Simulation summary

## bare TiN (100) substrate, N atom (in C4H12NSi; bonded to 2 C and Si, and to Ti of the surface) of the adsorbed product of the step SiH2(NEt2)2 → SiH2(NEt2)* + NEt2*, at a coverage of 0.86/nm²
r2SCAN+rVV10 results
remark: the program warned about the relaxation's electronic state; the product may have lower forms
bond distance R(N–C): 1.48 Å
bond distance R(N–Si): 1.75 Å
nitrogen–titanium bond distance to the surface: 2.53 Å
height h above the top non-H atom of the adsorbate-free slab: 2.4 Å